Simulation summary

Formula & Space group & Case & Functional & Remark & Result \\
\hline
monoclinic hafnia & P2₁/c, No. 14 & point defect Au_Hf, q = +1 & r2SCAN meta-GGA & such values missed their lab check, which had only other elements & initial-state chemical shift of the hafnium 4f binding energy for one atom 3.2 Å from the centre of the defect, referenced to the perfect lattice 0.28 eV; Hf 4f EB(defective) − EB(pristine), initial state only, single atom, 3rd highest value of 3 kinds of site at 3.4 Å from the defect centre 0.19 eV; initial-state ΔEB(Hf 4f) w.r.t. perfect crystal (one atom at r = 3.4 Å from defect center, 2nd highest value of 3 site types at this r) 0.25 eV; initial-state Hf 4f core-level binding-energy shift relative to the perfect crystal (single atom 3.4 Å from the defect center, highest value among 3 inequivalent sites at that distance) 0.33 eV; initial-state Hf 4f core-level binding-energy shift relative to the perfect crystal (single atom 3.6 Å from the defect center, lower value of the 2 inequivalent sites at that distance) -0.03 eV; initial-state Hf 4f core-level binding energy shift relative to the pristine crystal for an atom 3.6 Å from the defect center (higher value of 2 inequivalent site types at that distance) 0.06 eV \\
HZO & Pc, No. 7 & point defect Vac_O, polar orthorhombic phase, alternating Hf/Zr (001) layers, charge state +2, O site coordinated by 2 Hf (2.04–2.14 Å) and 1 Zr (2.17 Å) & r2SCAN meta-GGA & such values missed their lab check, which had only other elements; the frozen core may make Hf's shifts 10 to 20% too large & initial-state chemical shift of the hafnium 4f binding energy for one atom 2.3 Å from the centre of the defect, referenced to the perfect lattice 0.48 eV; initial-state chemical shift of the hafnium 4f binding energy for one atom 2.4 Å from the centre of the defect, referenced to the perfect lattice 0.18 eV \\